DFT (r2SCAN) predicts that L12 AlCu₃ (1 1 1) has a vacuum work function of 4.86 eV.

hybrid DFT (HSE06) gives MgCs₂I₂Cl₂ [I4/mmm, no. 139] a calculated Eg^dir of 4.46 eV.

DFT (r2SCAN) predicts that Ta4N3 [R-3m] has a net magnetic moment μ of 0.00 Bohr magnetons per atom.

r²SCAN, against HSE06's band edges predicts that Hᵢ in Ca₃Al₃Ge₂TaO₁₄ [P321, no. 150] has an EC − ED of 1.82 eV, a defect acceptor level above the valence band edge of 4.20 eV, a deepest defect energy level (above the VBM or below the CBM, whichever is closer) of 1.82 eV and a defect formation energy of the +1 hydrogen interstitial at the valence band edge with respect to gaseous H₂ of -2.44 eV.

r²SCAN+rVV10 predicts that Cs₅BC₅ [C222₁, no. 20] (NM calculation) has a mean atomic volume of 45.1 Å³ per atom.

DD-RSH-CAM, as a correction to r²SCAN predicts that the (0001) surface of In2SiB6O12 [R-3] has a DD-RSH-CAM electron affinity of 0.91 eV.

hybrid DFT (HSE06) predicts that Bi₅La₃O₈I₈ [Cmm2, no. 35] has a calculated electronic band gap of 3.19 eV.

r²SCAN+rVV10 gives W₃ZrSr₂Ba₂O₆N₆ [Amm2, no. 38] a formation enthalpy of -2.12 eV atom⁻¹.

DFT (r2SCAN) gives nitrate of soda (NaNO₃) [P4₃32, no. 212] (partner: NaCl(001), face: (1 0 0)) a Wad on NaCl(001) (r2SCAN) of 0.13 J/m^2, a Wad/W_coh on NaCl(001) (r2SCAN) of 0.38 and an interface energy with NaCl(001) (r2SCAN) of 0.24 J/m^2.

r²SCAN+rVV10 gives the (110) surface of AgAu2TaTe4 [P-42m] a surface energy γ of 0.55 J/m^2.

r²SCAN+rVV10 predicts that CsSi₃P₂ [Cmc2₁, no. 36] has a calculated electronic band gap of 0.70 eV.

DFT (r2SCAN) predicts that Ca₂Na₃SbO₆ (0 1 0) [Fddd, no. 70] has a surface energy γ of 0.80 J/m^2.

DFT (r2SCAN) predicts that MgSc₆HfAs₈O₃₂ [I4̄2m, no. 121] has a net magnetic moment μ of 0.00 Bohr magnetons per atom.

r²SCAN+rVV10 gives Rh3GaAs2 [P21/m] a bulk modulus B of 172 GPa.

r²SCAN+rVV10 predicts that MoTaCsSe₂S₂ [Pmm2, no. 25] has a formation enthalpy of -1.18 eV atom⁻¹.

DFT (r2SCAN) predicts that Hf₁₅BaO₃₁ [P1, no. 1] has a G of 84 GPa and a Young's modulus of 220 GPa.

DFT (r2SCAN) gives Al₁₃Ti₇ (0 1 0) [Pmmm, no. 47] a surface energy γ of 1.92 J/m^2.

DFT (r2SCAN) predicts that ordered Mg₀.₅Cd₀.₅S (1 0 0) [P4̄m2, no. 115] has a surface energy γ of 0.57 J/m^2.

r²SCAN+D4 predicts that CdTe₃ (112̄2) [P3̄m1, no. 164] (remark: perhaps lowered by a distortion) has a surface energy γ of 0.07 J/m^2.

DFT (r2SCAN) gives a (1 1 0) slab of manganese mononitride (MnN) [F4̄3m, no. 216] a surface energy γ of 1.41 J/m^2.

DFT (r2SCAN) gives SnCaSr₂Na₂O₆ [Fddd, no. 70] a net magnetic moment μ of 0.00 Bohr magnetons per atom.

DFT (r2SCAN) predicts that the (010) surface of Hf2ZnN [Cmcm] has a vacuum work function of 4.66 eV.

HSEsol predicts that Hg3ZnSe4 [I-42m] has a calculated Eg^dir of 0.31 eV, a bandgap calculated with spin–orbit coupling (SOC) of 0.19 eV, a ρ of 7.64 g/cc and a formation energy ΔEcp relative to the most competing phases of 6 meV/atom.

DFT (r2SCAN) gives PbMoO4 [I41/amd] a bulk modulus B of 70 GPa. Experimentally, PbMoO4 (I41/a) has a bulk modulus of 70.71 GPa (298 K, adiabatic, Hill average from single-crystal elastic constants, ultrasonic pulse).

DD-r²SCANH with spin-orbit coupling gives Si₃₉BC₃₉As [P1, no. 1] a calculated electronic band gap of 3.23 eV.

HSE06+D3 predicts that ordered HgIn₀.₅GaAl₀.₅S₄ [P2, no. 3] has a calculated electronic band gap of 2.80 eV.

DFT (r2SCAN) gives the (010) surface of ReOs3Ir3 [Pbcm] a vacuum work function of 5.25 eV.

r²SCAN+rVV10 gives Sc₃TlS₅ [Pnma, no. 62] a net magnetic moment μ of 0.00 Bohr magnetons per atom.

r²SCAN+rVV10 predicts that LuNaP₂S₆ [C2, no. 5] has a formation enthalpy of -1.03 eV atom⁻¹.

DFT (r2SCAN) gives TiZr₂Pb₃O₉ [P3m1, no. 156] a r2SCAN high-frequency relative permittivity of 5.94.

r²SCAN+rVV10 predicts that Tl₂PdCs₂ (1 0 1) [I4/mmm, no. 139] (remark: perhaps lowered by a distortion) has a surface energy γ of 0.26 J/m^2.

DFT (r2SCAN) predicts that Be₆SiCl₄F₁₂ [I4̄3m, no. 217] has a formation enthalpy of -3.02 eV atom⁻¹.